Compound & Case & Method & Length of the breaking Ru-O bond in the transition state [Å] & Magnitude of the imaginary frequency at the transition state in the rigid-slab approximation [cm^-1] & Bader charge on the adsorbate in the transition state (net) [e] & Change in forward activation energy on including zero-point energy [eV] \\
\hline
reaction Ru(tmm)(CO)3* → Ru(tmm)(CO)2* + CO* on Ru(10-15) precovered with 8.9 CO per nm² & 1.69 nm² cell, tmm: trimethylenemethane & rev-vdW-DF2 & 2.53 & 39 & -1.19 & -0.07 \\